At the HSE06+D3(BJ) level, Hf2 S3 Se3 Zr1 (space group Cm) (remark: doubtful: it includes the strain energy of another functional's geometry) shows a mixing enthalpy with respect to P-31m ZrHf2Se6 and P-31m ZrHf2S6 of 3.370 meV/atom. At the DFT-r2SCAN level, Hf2 S1 Se5 Zr1 (space group Cm) (remark: doubtful: it includes the strain energy of another functional's geometry) shows a mixing enthalpy with respect to P-31m ZrHf2Se6 and P-31m ZrHf2S6 of 0.668 meV/atom.